Computed values

## monoclinic ordered MgNi$_{5}$As$_{1.5}$P$_{0.5}$ (space group C2), -1.5% biaxial strain in the (010) plane
DFT-HSE06 results
density of states within about 0.4 eV of the Fermi energy: 0.384 states/eV per atom
strain energy per atom: 3.475 meV atom⁻¹
average in-plane stress (tensile positive): -2.710 GPa

## orthorhombic ordered Hf$_{0.5}$Zr$_{0.5}$V$_{3}$Ge$_{2}$ (space group Amm2), +2.4% biaxial strain in the (001) plane, other dimensions held
DFT-HSE06 results
remark: doubtful: the average over energy may be far from the value at the Fermi level itself, and can even change the other way
density of states within about 0.4 eV of the Fermi energy: 0.316 states/eV per atom

## cubic Sr$_{6}$TaS$_{8}$ (space group Fm$\bar{3}$m)
DFT-r2SCAN results
density of states within about 0.4 eV of the Fermi energy: 0.447 states/eV per atom

## rhombohedral CaPd$_{4}$O$_{8}$ (space group R$\bar{3}$m)
DFT-PBEsol results
remark: doubtful: the average over energy may be far from the value at the Fermi level itself, and can even change the other way
density of states within about 0.4 eV of the Fermi energy: 0.764 states/eV per atom

## tetragonal CoPt$_{3}$Al$_{12}$ (space group P4/mmm), -2.25% biaxial strain in the (001) plane
SCAN results
density of states within about 0.4 eV of the Fermi energy: 0.386 states/eV per atom

## rhombohedral Ge$_{5}$Te$_{6}$ (space group R$\bar{3}$m), +2% biaxial strain in the (0001) plane
r2SCAN+rVV10 results
density of states within about 0.4 eV of the Fermi energy: 0.466 states/eV per atom
strain energy per atom: 4.833 meV atom⁻¹
average in-plane stress (tensile positive): 1.292 GPa

## monoclinic Y$_{6}$As$_{2}$SbBi$_{3}$ (space group C2/m)
MS1 results
density of states within about 0.4 eV of the Fermi energy: 0.149 states/eV per atom

## Fe2Rh8Zn2SnPb3 (space group I4/mmm), -0.8% uniaxial strain along [001]
HSE12s results
remark: doubtful: the cells may be in different spin or electronic states, so their differences needn't come from the stated change
density of states within about 0.4 eV of the Fermi energy: 0.236 states/eV per atom
spin polarisation in the vicinity of the Fermi level: -4.51 %
largest local magnetic moment (spin contribution): 3.638 Bohr magnetons